Simulation summary

At the r2SCAN+rVV10 level, Rb2Cd2PdCl8 (space group C2/m) shows an average Bader charge of Rb of 0.87 e, an average Bader charge of Cd of 1.21 e, an average Bader charge of Pd of 0.65 e and an average Bader charge of Cl of -0.60 e.
At the r²SCAN level, Fe2Al13 (space group P-1, No. 2) shows an average Bader charge of Fe of -1.58 e and an average Bader charge of Al of 0.24 e.
At the r2SCAN+rVV10 level, BaZn2Sb2 (space group Pnma, No. 62) shows an average Bader charge of Ba of 1.34 e, an average Bader charge of Zn of 0.26 e and an average Bader charge of Sb of -0.93 e.
According to r2SCAN+U, Cs2RbPuO5 (space group Immm, No. 71) has an average Bader charge of Cs of 0.85 e, an average Bader charge of Rb of 0.88 e, an average Bader charge of Pu of 2.72 e and an average Bader charge of O of -1.06 e.
According to r2SCAN+rVV10, C15H8Co2MoO8 (space group P-1, No. 2) has an average Bader charge of Co of 0.56 e, an average Bader charge of Mo of 1.38 e, an average Bader charge of H of 0.09 e, an average Bader charge of C of 0.43 e and an average Bader charge of O of -1.20 e.
At the r²SCAN level, ThB2O5 (space group C2/c, No. 15) shows an average Bader charge of Th of 2.92 e, an average Bader charge of B of 2.43 e and an average Bader charge of O of -1.56 e.
According to r2SCAN+rVV10, Cs2BaNp2S7 (space group I4/mmm, No. 139) has an average Bader charge of Cs of 0.82 e, an average Bader charge of Ba of 1.57 e, an average Bader charge of Np of 2.02 e and an average Bader charge of S of -1.04 e.
At the r²SCAN level, Y3Ir5B2 (space group P4/mbm) shows an average Bader charge of Y of 1.72 e, an average Bader charge of Ir of -1.06 e and an average Bader charge of B of 0.08 e.
At the r²SCAN level, BaPd2SnAs (space group P4/nmm, No. 129) shows an average Bader charge of Ba of 1.28 e, an average Bader charge of Pd of -0.53 e, an average Bader charge of Sn of 0.20 e and an average Bader charge of As of -0.43 e.
According to r2SCAN+rVV10, C4H14ClErO9 (space group C2/c, No. 15) has an average Bader charge of Er of 2.33 e, an average Bader charge of H of 0.47 e, an average Bader charge of C of 0.85 e, an average Bader charge of O of -1.28 e and an average Bader charge of Cl of -0.74 e.
According to r²SCAN, La4Ir2Zn (space group Cm, No. 8) has an average Bader charge of La of 1.22 e, an average Bader charge of Ir of -1.91 e and an average Bader charge of Zn of -1.05 e.
At the r2SCAN+rVV10 level, CaC (space group C2/m, No. 12) shows an average Bader charge of C of -1.01 e.